{"compound": "Ag2BC2", "space_group": "I4/mmm, no. 139", "method": "SevenNet-l3i5 (machine-learned potential)", "G_Hill [GPa]": 11.86, "E_Hill [GPa]": 34.23, "elastic constant C11 [GPa]": 145.6, "elastic constant C12 [GPa]": 133.1, "elastic constant C13 [GPa]": 62.44, "elastic constant C33 [GPa]": 126.5}